DFT results

r2SCAN+U gives monoclinic RbFeP2O7 (rubidium iron diphosphate) (space group P21/c) a formation energy per atom of -2.4 eV/atom.
DFT-r2SCAN gives Ti3Ta3Pt2 (space group R32) an absorptive part ε_2 of the interband dielectric function averaged from 800 to 2500 nm of 53.
r2SCAN+rVV10 gives rhombohedral ZnSn2Bi (space group R3m) a number of 6s electrons per bismuth atom in filled states of 1.8, a Bi 6s-band center vs. E_F (occupied states) of -10.87 eV, a number of 6p electrons per bismuth atom in filled states of 3.1 and a Bi 6p-band center vs. E_F (occupied states) of -2.87 eV.
r2SCAN+rVV10 predicts that tetragonal Cs2Mg2InCl7 (space group I4/mmm) has a number of 5p electrons per cesium atom in filled states of 6.0, a centroid of the occupied Cs 5p PDOS (E_VBM = 0) of -6.75 eV, a number of 5s electrons per indium atom in filled states of 2.0, a centroid of the occupied In 5s PDOS (E_VBM = 0) of -1.43 eV, a number of 5p electrons per indium atom in filled states of 0.7 and a number of 3p electrons per chlorine atom in filled states of 5.7.
DFT-r2SCAN predicts that Mg3RhIn (space group Cmcm) has a C44 of 22.9 GPa, a C55 of 55.3 GPa and a C66 of 29.8 GPa.
r2SCAN+rVV10 shifted to the HSE06 gap predicts that triclinic C15H12N4O4S (space group P-1) has a static index of refraction (electronic only) of 1.90, an electronic contribution to the dielectric constant of 3.60, a refractive index at 589 nm of 2.02, a long-wavelength refractive-index anisotropy of 0.465, a birefringence Δn at 589 nm of 0.648 and an Abbe coefficient of 5.8.
DFT-r2SCAN predicts that tetragonal CrPd4 (space group I4/m) has a formation energy per atom of -0.1 eV/atom.
r2SCAN+U predicts that cubic Cu3WO6 (space group Pa-3) has an average copper spin moment with its induced spin polarisation included of 1 Bohr magnetons.
DFT-r2SCAN predicts that orthorhombic SmNiGe (space group Pnma) has a number of 5d electrons per samarium atom in filled states of 2.3, a Sm 5d-band center vs. E_F (occupied states) of -2.46 eV, a number of 3d electrons per nickel atom in filled states of 8.8, a Ni 3d-band center vs. E_F (occupied states) of -1.71 eV, a number of 4s electrons per germanium atom in filled states of 1.4 and a Ge 4s-band center vs. E_F (occupied states) of -8.72 eV.
DFT-HSE06 gives monoclinic CaHgI4 (space group P2/m) a calculated energy band gap of 2.1 eV.
DFT-r2SCAN gives trigonal AgPt2O6 (space group P-31m) a Drude plasma frequency of 1.41 eV, a root-mean-square Fermi velocity of 1.30 ×10⁵ m/s, a ρ_0λ product of 35.5 ×10⁻¹⁶ Ω m², a minimum unscreened plasma frequency of 1.39 eV, an ω_p,max of 1.45 eV and a product of bulk resistivity and mean free path (ρ_0λ) along the optimal axis of 34.5 ×10⁻¹⁶ Ω m².
r2SCAN+U predicts that hexagonal Zn2Mo3O8 (space group P63mc) has a Zn–O nearest-neighbor distance of 1.94 Å and a Mo–O nearest-neighbor distance of 1.95 Å.
r2SCAN+rVV10 gives monoclinic BaLa5P6 (space group C2/m) a Ba 5d PDOS at E_F (states/eV/Ba atom) of 0.23, a La 5d PDOS at E_F (states/eV/La atom) of 0.16, a La 4f PDOS at E_F (states/eV/La atom) of 0.13 and a P 3p PDOS at E_F (states/eV/P atom) of 0.96.
DFT-r2SCAN gives rhombohedral Ca3Au2Al7 (space group R-3m) a number of 5d electrons per gold atom in filled states of 9.6, an Au 5d-band center vs. E_F (occupied states) of -5.59 eV, a number of 3p electrons per aluminum atom in filled states of 2.6 and an Al 3p-band center vs. E_F (occupied states) of -3.13 eV.
DFT-r2SCAN gives monoclinic RhZn4Ga (space group C2/c) a D(E_F) of 0.20 per eV per atom.
r2SCAN+U shifted to the HSE06 gap gives trigonal YCrMoO6 (space group P-31c) a static index of refraction (electronic only) of 2.26, an electronic contribution to the dielectric constant of 5.12, a refractive index at 589 nm of 2.39, a long-wavelength refractive-index anisotropy of 0.115, a birefringence Δn at 589 nm of 0.131 and an Abbe coefficient of 11.
r2SCAN+rVV10 gives triclinic C16H18ClN3O (space group P-1) a number of 2p electrons per nitrogen atom in filled states of 3.4, a centroid of the occupied N 2p PDOS (E_VBM = 0) of -5.68 eV, a number of 3p electrons per chlorine atom in filled states of 5.1 and a centroid of the occupied Cl 3p PDOS (E_VBM = 0) of -3.69 eV.
r2SCAN+rVV10 predicts that triclinic C5H15B10IO2 (space group P-1) has an electric field gradient (EFG) V_zz at iodine nuclei of 78.0 ×10²¹ V/m², a (V_xx − V_yy)/V_zz at the I site of 0.03, a magnitude of C_Q(I) of 1297 MHz and a frequency of the uppermost I NQR line of 389 MHz.
DFT-r2SCAN predicts that Hf3TiRh2 (space group P4/mmm) has a volume scaling exponent of the magnetic moment of 1.22 and an incompressibility K of 154 GPa.
r2SCAN+rVV10 predicts that monoclinic RaCaI4 (space group P2/c) has an energy above the hull (EAH) of 46 meV atom⁻¹, an atomization energy per atom of 3.53 eV/atom, a ρ_calc of 4.76 g/cc and an E_form (SOC) of -1.892 eV/atom.
DFT-r2SCAN predicts that orthorhombic Ag3GaAl4 (space group Pmn21) has an unscreened free-carrier plasma energy ħω_p of 5.18 eV, an unscreened plasma energy (minimum over polarisation directions) of 4.76 eV, a lowest plasmon energy ħω_pl of 12.68 eV, a plasmonic FOM (−Re ε/Im ε) at 633 nm of 0.87, a percentage of solar radiation absorbed by an opaque slab of 21 % and a visible light transmittance of a 10 nm film of 13 %.
DFT-r2SCAN predicts that monoclinic Al3Cm3Si3O12N2 (space group C2) has a formation energy per atom of -3.1 eV/atom.
DFT-r2SCAN predicts that LiCaMnH8 (space group I-4) has a ΔE(VB1–VB2) of 1.96 eV.
r2SCAN+rVV10 gives Rb3Na3CdI8 (space group R-3m) an energy above the hull (EAH) of 34 meV atom⁻¹, an atomization energy per atom of 2.64 eV/atom, a ρ_calc of 3.89 g/cc and an E_form (SOC) of -1.373 eV/atom.